Calculated properties

DFT-r2SCAN gives the Si-site vacancy in the interface region of SiO2 on a 4H-SiC(11-20) substrate (in 4H-SiC, d = 2.3 Å from interface 1, site CN = 4 (C)) (remark: one site in one model; the defect moves or rebonds away from this site; the same calculation in HSE06 missed its lab check) an E(-1/-2) − E_V in terms of the 4H-SiC valence band edge of 2.23 eV.